First-principles data

We ran r2SCAN on Pu2Ir3Al in R-3m and found that its net spin moment is 0.0 Bohr magnetons per atom.
When Sc2MgCo5B2 in P4/mbm is calculated with r2SCAN, the net spin moment is 0.0 Bohr magnetons per atom.